Hg1 Ni2 Te3 (No. 164) was studied in r2SCAN+rVV10, where its shear elastic modulus equals 24 GPa and its tensile modulus equals 63 GPa.
Na3 P2 Ru2 (No. 139) was studied in DFT-r2SCAN, where its shear elastic modulus equals 26 GPa and its tensile modulus equals 61 GPa.
Within DFT-r2SCAN, Ga3 Li2 Mn1 Ni4 (No. 160) is found to have a shear elastic modulus of 63 GPa and a tensile modulus of 161 GPa.
Within DFT-r2SCAN, Al3 N1 O6 S1 (No. 160) is found to have a shear elastic modulus of 104 GPa and a tensile modulus of 264 GPa.
Within DFT-PBE, Ni1 Sc1 Zn1 (No. 62) is found to have a shear elastic modulus of 32 GPa and a tensile modulus of 86 GPa.
C5 Gd1 Ta4 (No. 87) was studied in DFT-r2SCAN, where its shear elastic modulus equals 196 GPa and its tensile modulus equals 477 GPa.
Within DFT-r2SCAN, Mo2 O7 Sr1 (No. 5) is found to have a shear elastic modulus of 10.1 GPa and a tensile modulus of 27 GPa.
Ca1 Mn1 N1 (No. 131) was studied in DFT-r2SCAN, where its shear elastic modulus equals 60 GPa and its tensile modulus equals 147 GPa.
Within r2SCAN+rVV10, Au2 Hg3 S4 (No. 2) is found to have a shear elastic modulus of 5 GPa and a tensile modulus of 13 GPa.
Within DFT-r2SCAN, C1 Mo3 (No. 167) is found to have a shear elastic modulus of 54 GPa and a tensile modulus of 153 GPa.
Within r2SCAN+rVV10, As3 Au3 Ba2 Ra4 (No. 139) is found to have a shear elastic modulus of 24 GPa and a tensile modulus of 59 GPa.
Within DFT-r2SCAN, B2 Pt1 V2 (No. 65) is found to have a shear elastic modulus of 139 GPa and a tensile modulus of 355 GPa.
Within DFT-r2SCAN, Re1 Ta1 W1 (No. 99) is found to have a shear elastic modulus of 150 GPa and a tensile modulus of 386 GPa.
Mg2 Se4 Th1 (No. 66) was studied in r2SCAN+rVV10, where its shear elastic modulus equals 27 GPa and its tensile modulus equals 70 GPa.
Fe1 Ni1 P1 (No. 189) was studied in DFT-r2SCAN, where its shear elastic modulus equals 90 GPa and its tensile modulus equals 236 GPa.
Within DFT-r2SCAN, BaYbCdSb2 (Cmc21) is found to have a shear elastic modulus of 24.3 GPa and a tensile modulus of 60 GPa.